At the DFT (PBE) level, Ge_Si⁰ (site 2 of 2) in monoclinic ordered Ge1.5Si1.5N4 (C2, #5) (28-atom supercell, referenced to the pure elements) (remark: doubtful: it includes the strain energy of another functional's geometry) shows an E_f of 2.60 eV.